Relaxed structures from a DFT study of the reaction N2O* → NO* + N* on Mo(110) precovered with 10.7 O per nm²

They can include metastable forms and reference structures, such as a clean host or a free molecule. Learned potentials proposed many of the starting structures, and made any amorphous part.

A slab (Mo64O12), relaxed in rev-vdW-DF2 with the first 32 atoms held:
76
Lattice="10.9074 0 0 -3.6358 10.2836 0 0 0 22.5" pbc="T T F"
Mo 0 0 6
Mo 2.727 0 6
Mo 5.454 0 6
Mo 8.181 0 6
Mo -0.909 2.571 6
Mo 1.818 2.571 6
Mo 4.545 2.571 6
Mo 7.272 2.571 6
Mo -1.818 5.142 6
Mo 0.909 5.142 6
Mo 3.636 5.142 6
Mo 6.363 5.142 6
Mo -2.727 7.713 6
Mo 0 7.713 6
Mo 2.727 7.713 6
Mo 5.454 7.713 6
Mo 0.909 1.285 8.226
Mo 3.636 1.285 8.226
Mo 6.363 1.285 8.226
Mo 9.089 1.285 8.226
Mo 0 3.856 8.226
Mo 2.727 3.856 8.226
Mo 5.454 3.856 8.226
Mo 8.181 3.856 8.226
Mo -0.909 6.427 8.226
Mo 1.818 6.427 8.226
Mo 4.545 6.427 8.226
Mo 7.272 6.427 8.226
Mo -1.818 8.998 8.226
Mo 0.909 8.998 8.226
Mo 3.636 8.998 8.226
Mo 6.363 8.998 8.226
Mo -1.807 5.128 10.413
Mo 5.498 7.734 10.438
Mo 8.194 0.001 10.48
Mo 1.835 2.545 10.463
Mo -0.898 2.561 10.461
Mo 4.549 2.584 10.536
Mo 7.268 2.574 10.454
Mo 0.936 5.096 10.461
Mo 3.696 5.113 10.455
Mo 6.393 5.119 10.451
Mo -2.689 7.682 10.483
Mo 0.037 7.673 10.474
Mo 2.763 7.683 10.491
Mo -3.615 10.276 10.471
Mo -0.9 10.257 10.478
Mo 1.812 10.275 10.484
Mo -0.107 3.825 12.591
Mo 8.117 3.811 12.603
Mo 2.061 6.324 12.616
Mo -0.699 6.378 12.643
Mo 4.928 6.549 12.628
Mo 0.862 1.216 12.742
Mo 3.622 1.151 12.748
Mo 6.343 1.203 12.681
Mo 9.077 1.188 12.672
Mo 2.558 3.678 12.734
Mo 7.477 6.384 12.68
Mo -1.681 8.949 12.737
Mo 1.038 8.914 12.739
Mo 3.729 8.973 12.747
Mo 6.52 8.977 12.726
Mo 5.208 3.99 12.933
O 3.67 5.243 13.632
O 6.684 2.976 13.756
O 2.194 0.273 13.941
O 4.968 0.262 13.926
O 10.364 0.339 13.94
O 7.698 0.362 13.896
O 3.89 2.77 13.941
O 1.09 2.92 13.91
O -0.356 7.904 13.889
O 2.378 7.907 13.863
O 7.824 7.924 13.887
O 5.102 8.083 13.925
